Ba2CeSnO6 [Fm-3m]; r2SCAN; zz component of the Ba electric-field-gradient tensor in its principal axis system 0.00 ×10²¹ V/m²; zz component of the Ce electric-field-gradient tensor in its principal axis system 0.00 ×10²¹ V/m²; zz component of the Sn electric-field-gradient tensor in its principal axis system 0.00 ×10²¹ V/m²; zz component of the O electric-field-gradient tensor in its principal axis system 3.88 ×10²¹ V/m²; EFG asymmetry parameter η at the O site 0.00; magnitude of e²qQ/h at the O site 2.40 MHz
MgPdP [P-62m]; r2SCAN; zz component of the Mg electric-field-gradient tensor in its principal axis system 0.23 ×10²¹ V/m²; EFG asymmetry parameter η at the Mg site 0.39; magnitude of e²qQ/h at the Mg site 1.12 MHz; highest-frequency Mg NQR line 0.327 MHz
K₂(H₆TeO₆)(SeO₄) (potassium selenate tellurate) [C2/c, No. 15]; r2SCAN; zz component of the Se electric-field-gradient tensor in its principal axis system -0.88 ×10²¹ V/m²; EFG asymmetry parameter η at the Se site 0.72
Mo-Ni-Rh compound MoNi₂Rh [Pmmn, No. 59]; r2SCAN; zz component of the Mo electric-field-gradient tensor in its principal axis system 2.42 ×10²¹ V/m²; EFG asymmetry parameter η at the Mo site 0.88; magnitude of e²qQ/h at the Mo site 1.29 MHz; highest-frequency Mo NQR line 0.347 MHz; zz component of the Ni electric-field-gradient tensor in its principal axis system 1.33 ×10²¹ V/m²; EFG asymmetry parameter η at the Ni site 0.51
Y6GeC2S3 [C2/m]; r2SCAN; zz component of the Ge electric-field-gradient tensor in its principal axis system 7.54 ×10²¹ V/m²; EFG asymmetry parameter η at the Ge site 0.44; magnitude of e²qQ/h at the Ge site 35.7 MHz; highest-frequency Ge NQR line 5.86 MHz; zz component of the C electric-field-gradient tensor in its principal axis system 0.35 ×10²¹ V/m²; EFG asymmetry parameter η at the C site 0.50
wurtzite zinc(II) selenide [P6₃mc, No. 186]; r2SCAN; zz component of the Zn electric-field-gradient tensor in its principal axis system 0.022 ×10²¹ V/m²; EFG asymmetry parameter η at the Zn site 0.00; magnitude of e²qQ/h at the Zn site 0.066 MHz; highest-frequency Zn NQR line 0.020 MHz; zz component of the Se electric-field-gradient tensor in its principal axis system 0.69 ×10²¹ V/m²; EFG asymmetry parameter η at the Se site 0.00
magnesium tungsten fluoride MgWF₆ [R-3, No. 148]; r2SCAN+U; zz component of the Mg electric-field-gradient tensor in its principal axis system -0.183 ×10²¹ V/m²; EFG asymmetry parameter η at the Mg site 0.00; magnitude of e²qQ/h at the Mg site 0.881 MHz; highest-frequency Mg NQR line 0.264 MHz; zz component of the W electric-field-gradient tensor in its principal axis system 33.0 ×10²¹ V/m²; EFG asymmetry parameter η at the W site 0.00
Ca2NiSn6 [Amm2]; r2SCAN; zz component of the Ni electric-field-gradient tensor in its principal axis system -3.03 ×10²¹ V/m²; EFG asymmetry parameter η at the Ni site 0.20; magnitude of e²qQ/h at the Ni site 11.9 MHz; highest-frequency Ni NQR line 5.97 MHz